When RbAgC2 (P4/mmm) (on the lattice of KAgC2) is calculated with r2SCAN, the minimum optical phonon frequency ω_min at the Γ point (imaginary modes negative) is 39.58 cm-1, the direction-averaged optical dielectric constant is 3.417, the direction-averaged n(0) is 1.849 and the birefringence Δn (n_e − n_o) is 0.456.